Within r²SCAN+rVV10, monoclinic MgMnCl4 [No. 10] is found to have a ⟨d⟩ from the Mg site to its 6 NNs of 2.499 Å.
monoclinic Mg3Hg3Se5Te [No. 12] was studied in DFT-r2SCAN, where its ⟨d⟩ from the Mg site to its 6 NNs equals 2.858 Å.
Within DFT-HSE06, monoclinic Pb5MgSe6 [No. 12] is found to have a ⟨d⟩ from the Mg site to its 6 NNs of 2.837 Å.
Within DFT-r2SCAN, monoclinic Mg2HgC3N6 [No. 12] is found to have a ⟨d⟩ from the Mg site to its 6 NNs of 2.205 Å.
Within DFT-r2SCAN, monoclinic Mg5HgO6 [No. 12] is found to have a ⟨d⟩ from the Mg site to its 6 NNs of 2.145 Å.